Calculated properties

hydroxylated α-cristobalite SiO2(101) (single silanols, 4.9 OH/nm²), C atom (in C4H14N3Zr; bonded to 3 H and N; one of 4 alike) of the adsorbed product of the step O-Zr(NMe2)3* + NH3 → O-Zr(NH2)(NMe2)2* + HNMe2 (earlier: Zr(NMe2)4 binds at O-H and loses NMe2 as HNMe2), θ = 0.61 nm⁻²; HSE06 ΔSCF on r2SCAN+rVV10 geometries (remark: not checked against measurements; the product may have lower forms); ΔBE(C 1s) relative to C bound to 3 H and N in Zr(NMe2)4(g) -0.22 eV